Simulation summary

SOGGA11 run on WCoPt2 (I4/mmm), spins alternating (001) planes finished: magnetic moment per atom = 0.00 Bohr magnetons per atom
DFT-LDA run on tetragonal lead sulfide (I4/mmm) (remark: doubtful: it includes the strain energy of another functional's geometry) finished: ΔE_f = -0.51 eV/atom [expt.: PbS (Fm-3m): formation enthalpy = -100.4 kJ/mol (298 K)]
hybrid DFT (HSE06) run on cubic Hg3MgS4 (P-43m) finished: ΔE_f = -0.57 eV/atom
DFT (r2SCAN) run on MoZrW2C4 (P2/m) finished: V/N = 10.9 Å³ per atom
DFT (r2SCAN) run on rhombohedral Ti4C3As (R-3m) finished: D(E) averaged from about 0.2 eV below to about 0.2 eV above E_F = 0.326 states/eV per atom
PBEsol+DMFT run on monoclinic Ni2Pd2TiHf2P4 (Pm), under an applied pressure of 8 GPa finished: largest persistent d-electron local moment in the paramagnet = 0.089 Bohr magnetons, maximum short-time (τ = 0) d-shell moment = 1.602 Bohr magnetons, m*/m_band = 1.111
DFT (PBEsol) run on trigonal In2PAs (P-3m1) finished: ΔE_f = 0.02 eV/atom
DFT (r2SCAN) run on BaOCl (C2/m) finished: V/N = 36.8 Å³ per atom
hybrid DFT (HSE06) run on V7Ir (Im-3m) finished: computed E_gap = 0.00 eV
DFT-LDA run on C5FeSe5 (C2/c), -1% biaxial strain in the (100) plane finished: harmonic mean of the directional hole effective masses = 1.182 m0
DFT (PBEsol) run on TaGe (P63/mmc) finished: D(E) averaged from about 0.2 eV below to about 0.2 eV above E_F = 0.847 states/eV per atom
hybrid DFT (HSE06) run on cubic AlAgNiTa (F-43m) finished: D(E) averaged from about 0.2 eV below to about 0.2 eV above E_F = 0.421 states/eV per atom, Fermi-surface average of v_F = 4.350 10⁵ m/s, modulus of rigidity (Hill average) = 43.01 GPa, Hill Young's modulus E_H = 118.5 GPa, elastic stiffness constant C11 = 180.8 GPa, elastic stiffness constant C12 = 150.9 GPa